DFT results

Compound & Space group & System & Theory & Remark & Result \\
\hline
SnS & Fm-3m & on the lattice of SnSe & DFT-PBEsol & - & mean nearest-neighbour (NN) spacing 2.977 Å; mean bond length between the S site and its 6 nearest neighbours 2.977 Å \\
trigonal Te & P3121 & -2% biaxial strain in the (0001) plane & PBE+D3(BJ) & doubtful & mean nearest-neighbour (NN) spacing 2.942 Å; minimum distance from Te to its nearest neighbors 2.942 Å; longest Te–X distance (X = first-shell neighbor) 2.942 Å \\